First-principles data

Nitrogen substituting for oxygen complexed with aluminum substituting for silicon (NO–AlSi) in zircon-type HfSiO4 was studied in DFT (r2SCAN) (remark: Al_Si–N_O(+4) has rearranged away from the named sites), where its transition level above valence band (+4/+3) equals 0.31 eV.